{"formula": "NiBaF₅", "sg": "P2₁2₁2₁", "xc": "r2SCAN+U", "field gradient Vzz (Ba) [×10²¹ V/m²]": -3.55, "field gradient's asymmetry (Ba)": 0.51, "quadrupole coupling size (Ba) [MHz]": 20.3, "highest NQR line (Ba) [MHz]": 10.6, "field gradient Vzz (Ni) [×10²¹ V/m²]": -9.83, "field gradient's asymmetry (Ni)": 0.09}
{"formula": "SrMg3Pd", "sg": "P21/m", "xc": "r2SCAN", "field gradient Vzz (Sr) [×10²¹ V/m²]": -3.54, "field gradient's asymmetry (Sr)": 0.65, "quadrupole coupling size (Sr) [MHz]": 26.1, "highest NQR line (Sr) [MHz]": 4.19, "field gradient Vzz (Pd) [×10²¹ V/m²]": 6.72, "field gradient's asymmetry (Pd)": 0.02}